Cs2Cu2SSe (space group Amm2), (010) surface, 10.7 Å film by vdW-DF3-opt1 → VBM depth below vacuum 2.54 eV
TcSrO$_{3}$ (110) surface (space group C2/m), 10.4 Å thick film by HISS → VBM depth below vacuum 4.81 eV
strontium carbonate (110) surface (space group Ama2), 8.0 Å thick film by LDA → VBM depth below vacuum 5.41 eV
Cd3ZnS3Te (space group R3m), (11-20) surface, 12.4 Å film by r²SCAN → VBM depth below vacuum 6.06 eV
InYI$_{6}$ (space group C2), 2D form, 1-layer slab by r2SCAN+D3(BJ) → VBM depth below vacuum 6.77 eV
potassium hexabromoosmate(IV) (space group C2/m), (001)-oriented surface, 11.9 Å thick film by HSE → VBM depth below vacuum 6.02 eV
Ti$_{2}$Hf$_{3}$Se$_{10}$ (space group C2/m), 2D form, 1-layer slab by r2SCAN+D3(BJ)-ATM → VBM depth below vacuum 5.59 eV
Zn$_{3}$Mg$_{2}$SSe$_{4}$ (010) surface (space group Cm), 8.1 Å thick film by LDA → VBM depth below vacuum 6.18 eV